First-principles data

Q: What does r2SCAN give for hexagonal WIr₆ (P6₃/m, hexagonal)?
A: The shear modulus of elasticity is 157 GPa and the Young modulus is 414 GPa.

Task: estimate the r2SCAN result for orthorhombic W₆AlGe (Pmma, orthorhombic).
Answer: average volume per atom 16 A^3/atom

Task: estimate the r2SCAN result for the (0001) facet of rhombohedral TlMo(PO₄)₃ (R3̄, rhombohedral).
Answer: E_surf 0.8 J m-2

Task: estimate the r2SCAN result for monoclinic Sc₃SiTe₂ (C2/m, monoclinic).
Answer: shear modulus of elasticity 45 GPa and Young modulus 111 GPa